DFT results

At the PBEsol on r2SCAN+rVV10 geometries level, a free-standing (-111) slab of monoclinic (P21/c) ZrO2 with 6 cation layers (clean surfaces, 2 Dy substituting for Zr and 1 O vacancy per 44 Å² cell, dopants in the central layers) (remark: not checked against measurements) shows a solution energy per Dy, taking up bixbyite Dy2O3 and giving off monoclinic ZrO2 of 0.638 eV per Dy and an abs. change in face-to-face E_vac offset (doped vs. undoped) of 0.35 eV.

At the one-shot HSE06 on r2SCAN+rVV10 orbitals and geometries level, a free-standing TiO2(110) thin film (rutile, P42/mnm, 6 cation layers) (dopants in the second cation layer: 2 Dy for Ti and 1 O vacancy in a bare 2×1 cell of 38 Å²) (remark: not checked against measurements) shows a solution energy (taking up bixbyite Dy2O3 and giving off rutile TiO2) of 0.440 eV per Dy.